Calculated properties

Task: estimate the LDA result for monoclinic Ca$_4$H$_6$BrCl (space group C2/m, monoclinic).
Answer: computed smallest direct gap 1.470 eV